Simulation summary

Q: What does DFT (r2SCAN) give for tetragonal EuPt$_2$Si$_2$ (P4/nmm)?
A: The density of states at the Fermi level is 0.68 per eV per atom.

Q: What does DFT (r2SCAN) give for monoclinic Zr$_4$Cu$_2$S (C2/m)?
A: The density of states at the Fermi level is 0.81 per eV per atom.

Task: estimate the DFT (r2SCAN) result for monoclinic Mg$_4$Pd$_2$Sn$_5$ (P2/m).
Answer: density of states at the Fermi level 0.37 per eV per atom

Q: What does DFT (r2SCAN) give for monoclinic Am$_2$(CN$_2$)$_3$ (C2/m)?
A: The density of states at the Fermi level is 0.11 per eV per atom.

Task: estimate the DFT (r2SCAN) result for Y4GaSeS2 (P2/m).
Answer: density of states at the Fermi level 0.38 per eV per atom

Q: What does DFT (r2SCAN) give for orthorhombic WMo$_2$NiB$_3$ (Cmcm)?
A: The density of states at the Fermi level is 0.33 per eV per atom.

Q: What does DFT (r2SCAN) give for tetragonal RhIrPt$_2$ (I$\bar{4}$m2)?
A: The density of states at the Fermi level is 1.24 per eV per atom.

Q: What does DFT (r2SCAN) give for cubic Os$_2$MnAl (Fm$\bar{3}$m)?
A: The density of states at the Fermi level is 0.36 per eV per atom.

Task: estimate the DFT (r2SCAN) result for orthorhombic TaNb$_5$Ru$_6$ (Immm).
Answer: density of states at the Fermi level 0.62 per eV per atom

Q: What does DFT (r2SCAN) give for Hf2Fe3Ga4 (Fmmm)?
A: The density of states at the Fermi level is 0.34 per eV per atom.

Task: estimate the DFT (r2SCAN) result for tetragonal Hf$_2$ZrZn (P4mm).
Answer: density of states at the Fermi level 0.90 per eV per atom

Task: estimate the DFT (r2SCAN) result for orthorhombic HfVCo (Amm2).
Answer: density of states at the Fermi level 0.71 per eV per atom

Task: estimate the DFT (r2SCAN) result for tetragonal TaIr$_3$In$_2$ (P4/mmm).
Answer: density of states at the Fermi level 0.54 per eV per atom

Task: estimate the r2SCAN+U result for tetragonal MnAlO$_4$ (I4$_1$md).
Answer: density of states at the Fermi level 0.32 per eV per atom

Task: estimate the r2SCAN+rVV10 result for MnPdTe4 (C2/m).
Answer: density of states at the Fermi level 0.39 per eV per atom

Task: estimate the DFT (r2SCAN) result for Pt4Zn5Ga2 (P2/m).
Answer: density of states at the Fermi level 0.25 per eV per atom

Task: estimate the DFT (r2SCAN) result for cubic HfMn$_4$In (F$\bar{4}$3m).
Answer: density of states at the Fermi level 0.76 per eV per atom

Task: estimate the DFT (r2SCAN) result for MgTaRuRh (F-43m).
Answer: density of states at the Fermi level 0.078 per eV per atom

Q: What does DFT (r2SCAN) give for LaZn2Al6 (P4/mmm)?
A: The density of states at the Fermi level is 0.54 per eV per atom.

Task: estimate the r2SCAN+rVV10 result for monoclinic K$_2$Cd$_2$PuTe$_4$ (C2/m).
Answer: density of states at the Fermi level 0.29 per eV per atom

Task: estimate the DFT (r2SCAN) result for monoclinic Ni$_8$SbAs$_2$ (C2/m).
Answer: density of states at the Fermi level 0.44 per eV per atom

Task: estimate the DFT (r2SCAN) result for trigonal Ti$_3$NbGe$_2$C$_2$ (P3m1).
Answer: density of states at the Fermi level 0.46 per eV per atom

Q: What does DFT (r2SCAN) give for YPt2Al (Pnma)?
A: The density of states at the Fermi level is 0.50 per eV per atom.

Task: estimate the DFT (r2SCAN) result for La2Ni3InGe4 (P-4m2).
Answer: density of states at the Fermi level 0.42 per eV per atom